- Bi, (11-20) film, about 14 Å thick, with Ge for the outermost Bi: GGA-PBEsol (remark: doubtful) density of states within about 0.2 eV of the Fermi level 0.262 states/eV per atom
- Ca2Ge (Pnma), As substituting for Ge, 25% As: AM05 calculated widest gap near the Fermi level 0.552 eV, calculated gap between filled and empty levels 0.000 eV
- thortveitite-type In2Si2O7: GGA-PBEsol highest zone-centre vibration of the computed cell 1131 cm⁻¹
- copper chromium sulfide (CuCrS2) (No. 160), (11-20) facet, 3.5-Å-thick slab: vdW-DF2 largest spin moment on one atom 3.058 μB
- MoTe4Br (No. 2): r2SCAN+rVV10 (remark: doubtful) hole mass (harmonic mean over directions) 0.842 m_e
- PbSnSe2Te (No. 160), Br atom occupying a Te lattice site, 1 of 7 replaced: optB88-vdW density of states within about 0.4 eV of the Fermi level 0.488 states/eV per atom
- TaW3Mo (Fmm2): PET-OMat-S (machine-learned potential) formation energy -0.1 eV per atom
- Ga2TeSe, sheet: PBE+D3(BJ) ionization energy 5.5 eV